First-principles data

harmonic transition-state theory on optB88-vdW//rev-vdW-DF2 run on dissociation of adsorbed CH3CH(CH3)OH to adsorbed CH3CH(CH2)OH and H on Ru(0001) with 2.5 preadsorbed acetylacetonate ligands per nm², 1.59 nm² cell, acac: acetylacetonate (remark: the same calculation in rev-vdW-DF2 missed its lab check on clean surfaces' barriers; any barrier to entering the layer is left out; may be too fast, as any rise to the separated fragments isn't counted) finished: log10(reaction probability per collision from the gas) at 300 °C, site blocking by the layer ignored = -3.4
harmonic transition-state theory on r2SCAN+rVV10//rev-vdW-DF2 run on (CH3)3CNH2(ads) → CH3C(CH2)(CH3)NH2(ads) + H(ads) on Mo(110) at a Cl precoverage of 8.0 nm⁻², surface cell area 1.12 nm² (remark: the same calculation in rev-vdW-DF2 missed its lab check on clean surfaces' barriers; the barrier may be too high, as the path starts above the reactants' lowest state; may be too fast, as any rise to the separated fragments isn't counted) finished: log10(reaction probability per collision from the gas) at 300 °C, site blocking by the layer ignored = -13.4
harmonic transition-state theory on RPBE//rev-vdW-DF2 run on reaction Ir(C2H4)2(acac)* → Ir(CH3C(O)CC(CH3)O)(C2H4)2* + H* on Ir(211) precovered with 7.7 NH per nm², 1.82 nm² cell, acac: acetylacetonate (remark: the barrier may be far too high, as the path may not begin at the reactant's lowest pose; may be too fast, as any rise to the separated fragments isn't counted) finished: log10(reaction probability per collision from the gas) at 300 °C, site blocking by the layer ignored = -38.1